CHGNet 0.3.0+D3(BJ) (machine-learned potential) run on C₈H₆Te₂ (space group P2₁/c, no. 14) finished: volume = 13.0 Å³ per atom
HISS run on Ru₃Ge (space group Pm3̄m, no. 221) finished: bulk modulus = 226 GPa
TPSS run on SnGe₄S₃Te₂ (space group R3m, no. 160), +2.4% biaxial strain in the (0001) plane finished: mean electron mass = 0.33 electron masses
MACE-MPA-0 (machine-learned potential) run on Ti3Mo4 (space group I4/mmm) finished: bulk modulus = 183 GPa
MACE-MPA-0 (machine-learned potential) run on PbCa₂Ba (space group Cmcm, no. 63) (remark: doubtful: it relaxed to a cell whose proportions differ from the given one's by over 8%) finished: shear modulus (Hill average) = 12.54 GPa, Young's modulus (Hill average) = 31.83 GPa, Poisson's ratio (Hill average) = 0.269, longitudinal speed of sound in a polycrystal = 3.034 km/s, transverse speed of sound in a polycrystal = 1.706 km/s, elastic Debye temperature = 164.0 K
GGA-PBEsol run on LaGaAsBi (space group C2221) finished: volume = 25.8 Å³ per atom
HSE06+D3 run on CClP (space group I4mm, no. 107) finished: density = 1.232 g/cm³, mean distance to the nearest neighbour = 1.564 Å, lattice constant a = 5.494 Å, lattice constant c = 7.008 Å, mean distance from the P site to its first shell of neighbours = 1.537 Å
MACE-MPA-0 (machine-learned potential) run on SrYGa8 (space group C2/m) (remark: doubtful: it relaxed to a cell whose proportions differ from the given one's by over 8%) finished: bulk modulus = 46 GPa
r²SCAN run on Mo₂Hf (space group Fd3̄m, no. 227) (remark: doubtful: the average over energy may be far from the value at the Fermi level itself, and can even change the other way) finished: density of states within about 0.2 eV of the Fermi level = 0.485 states/eV per atom
SevenNet-l3i5 (machine-learned potential) run on Pb₄SnCGe₄ (space group I4̄m2, no. 119) finished: energy of formation = 0.48 eV per atom
GGA-PBEsol run on Sn2BiPSe5 (space group Cmc21) finished: density = 6.045 g/cm³, mean distance to the nearest neighbour = 2.682 Å, lattice constant a = 3.848 Å, lattice constant b = 16.80 Å, lattice constant c = 14.82 Å, mean distance from the P site to its 6 nearest neighbours = 2.601 Å
rev-vdW-DF2 run on carbon dioxide (CO₂) (space group P4₂/mnm, no. 136), started as P41212 finished: energy of formation = -1.38 eV per atom
HISS+SOC run on NiTiSi₂ (space group Pmn2₁, no. 31) finished: density of states within about 0.2 eV of the Fermi level = 0.182 states/eV per atom
GGA-PBEsol run on Pt₂Zr₂TiHfSi₆ (space group Cm, no. 8), on the lattice of HfTiZr2Ni2Si6 finished: density of states within about 0.4 eV of the Fermi level = 0.581 states/eV per atom
r²SCAN run on MgGaInO₄ (space group R3m, no. 160) finished: volume = 11.7 Å³ per atom
GGA-PBEsol run on CuC₄N₆ (space group P4₂/mnm, no. 136), on the lattice of MnC4N6 finished: mean distance to the nearest neighbour = 1.271 Å, mean distance from the Cu site to its 6 nearest neighbours = 2.205 Å